CoNi5Al in I4mm / PET-OMat-S (machine-learned potential) / lowest optical phonon at the zone centre (negative if imaginary): 101.9 cm⁻¹